{"compound": "amorphous SiO2 with 4.1 F per nm²", "system": "etch step (*O)SiF3 + CF3(g) → *OCF3 + SiF3(g) (CF3• breaking the last Si-O back bond, from the O side; once the site has reacted with 1 HF), at a site where one Si atom starts bonded to F at 1.56, F at 1.56, F at 1.57, O at 1.60 Å, 1.45 nm² cell", "method": "transition-state theory on r2SCAN+rVV10", "remark": "this method missed its lab check on barriers; one patch of a glass that a learned potential made; one site of one small amorphous model; semilocal DFT tends to lower or remove radicals' barriers; the surface is metastable, as it has a lower form", "log10 of the rate per empty site in s⁻¹ for gas-phase reactant at 1 Torr crossing the barrier at 25 °C": -34.8, "log10 of the rate per empty site in s⁻¹ for gas-phase reactant at 1 Torr crossing the barrier at 250 °C": -19.2, "log10 of the rate per empty site in s⁻¹ for gas-phase reactant at 1 Torr crossing the barrier at 600 °C": -10.7, "log10 of the rate coefficient in s⁻¹ for crossing the activation barrier from the adsorbed state, 25 °C": -27.5, "log10 of the rate coefficient in s⁻¹ for crossing the activation barrier from the adsorbed state, 250 °C": -10.6}